First-principles data

The reaction NH2(g) + H* → NH3(g) (abstraction by a radical) at a surface N atom on H-covered GaN(000-1) surface (H on three top atoms in four, 1.05 nm² cell) was studied in transition-state theory on r2SCAN+rVV10 (remark: this method missed its lab check on barriers), where its log₁₀ of the rate of crossing the barrier from the gas, per free site, in s⁻¹, at p = 1 Torr and T = 700 °C equals 3.8, its log₁₀ of the rate of crossing the barrier from the gas, per free site, in s⁻¹, at p = 1 Torr and T = 900 °C equals 3.8, its log₁₀ of the rate of crossing the barrier from the gas, per free site, in s⁻¹, at p = 1 Torr and T = 1100 °C equals 3.8, its lg(k/s⁻¹), adsorbed state → TS, at 700 °C equals 10.3, its lg(k/s⁻¹), adsorbed state → TS, at 900 °C equals 10.6 and its lg(k/s⁻¹), adsorbed state → TS, at 1100 °C equals 10.8.